{"compound": "rock salt hafnium carbide", "method": "r2SCAN", "density of states within about 0.4 eV of the Fermi energy [states/eV per atom]": 0.121}
{"compound": "CNNbTa", "space_group": "Pmm2", "system": "Pb incorporated on the Nb sublattice, 1 in 8", "method": "PBE", "lattice parameter a [Å]": 2.894, "lattice parameter b [Å]": 3.043, "c-axis lattice parameter [Å]": 5.246, "average bond length at the dopant site (6 nearest neighbors) [Å]": 2.530, "relative change in volume per atom [%]": 2.889}
{"compound": "ThCr2Si2-type As2BaRh2", "system": "neutral N interstitial defect, 25-atom cell, from the pure elements", "method": "r2SCAN", "remark": "doubtful: it includes the strain energy of another functional's geometry", "formation energy [eV]": 1.83}
{"compound": "aluminum tantalate (1 0 0) surface", "space_group": "C2/m", "system": "17.4 Å film", "method": "PBEsol", "specific surface energy [J m-2]": 1.57}
{"compound": "MoSTe", "system": "neutral Te vacancy in a sheet, 36-atom cell", "method": "HSE06", "remark": "doubtful", "ionization potential [eV]": 4.86}
{"compound": "PdPtSi2", "space_group": "Pmn21", "method": "WC", "density of states within about 0.4 eV of the Fermi energy [states/eV per atom]": 0.269}
{"compound": "CdO4Sn3", "space_group": "Amm2", "system": "sheet, 1 layer", "method": "PBE+D3(BJ)", "cleaving energy [J m-2]": 0.56}
{"compound": "Mg4Zn3O7", "space_group": "Cm", "system": "neutral Zn vacancy (site 3 of 3), 28-atom cell", "method": "PBEsol", "total magnetic moment per cell [μ_B]": 2, "maximum atom-resolved spin moment [μ_B]": 0.244}
{"compound": "BiBr3", "space_group": "P-31m", "system": "Te substituting for Br, 8.33% Te", "method": "LDA", "total magnetic moment per cell [μ_B]": 1, "maximum atom-resolved spin moment [μ_B]": 0.677}
{"compound": "Ta5Nb", "space_group": "P2/m", "method": "PBEsol", "density of states within about 0.2 eV of the Fermi energy [states/eV per atom]": 1.313}
{"compound": "Cd2HgTe3 (1 0 0) surface", "space_group": "I-4m2", "system": "7.1 Å film", "method": "LDA", "ionization potential [eV]": 5.35}
{"compound": "B27 titanium monosilicide", "method": "PBEsol", "formation energy [eV/atom]": -0.85, "lab value": "formation enthalpy -164.6 kJ/mol (298 K)"}
{"compound": "zinc blende indium bismuthide (1 1 0) surface", "system": "4.7 Å film", "method": "PBEsol", "ionization potential [eV]": 4.43}
{"compound": "α-quartz germanium dioxide", "method": "PBE+D3(BJ)", "calculated minimum direct band gap [eV]": 3.586, "lab value": "band gap 6.6 eV (hexagonal, quartz type)"}
{"compound": "4H-zinc sulfide", "system": "neutral S vacancy (site 2 of 2), 32-atom cell, Zn-rich", "method": "SevenNet-l3i5 (machine-learned potential)", "formation energy [eV]": 2.22}
{"compound": "3R-niobium disulfide", "system": "sheet, 1 layer", "method": "LDA (VWN)", "density of states within about 0.2 eV of the Fermi energy [states/eV per atom]": 0.856}
{"compound": "tantalum disulfide", "space_group": "R-3m", "system": "sheet, 1 layer", "method": "WC", "remark": "doubtful: it includes the strain energy of another functional's geometry", "cleaving energy [J m-2]": 0.15}
{"compound": "yttrium orthoaluminate (11-20) surface", "space_group": "R-3c", "system": "10.6 Å film", "method": "PBE", "ionization potential [eV]": 6.45}
{"compound": "Hf3S5Se3Ti", "space_group": "P3m1", "system": "Bi incorporated on the Ti sublattice, 1 in 4", "method": "PBE+D3(BJ)", "lattice parameter a [Å]": 3.635, "c-axis lattice parameter [Å]": 23.43, "average bond length at the dopant site (6 nearest neighbors) [Å]": 2.736, "relative change in volume per atom [%]": 2.465}
{"compound": "In4Sb3P", "space_group": "P-43m", "system": "neutral In-on-Sb antisite, 32-atom cell, from the pure elements", "method": "r2SCAN", "remark": "doubtful", "formation energy [eV]": 1.28}
{"compound": "Na4Mg2Se3S", "space_group": "Fmm2", "method": "PBEsol", "low-frequency dielectric constant": 7.1}
{"compound": "AlBNP (11-20) surface", "space_group": "P3m1", "system": "7.9 Å film", "method": "HSE06@PBE", "ionization potential [eV]": 5.64}
{"compound": "B2 cobalt monosilicide (1 1 0) surface", "system": "9.8 Å film", "method": "PBE", "density of states within about 0.2 eV of the Fermi energy [states/eV per atom]": 0.608, "spin polarisation near the Fermi level [%]": -2.25, "maximum atom-resolved spin moment [μ_B]": 0.608}
{"compound": "GaInNSb", "space_group": "Cm", "system": "sheet, 1 layer", "method": "rVV10", "remark": "doubtful", "cleaving energy [J m-2]": 0.57}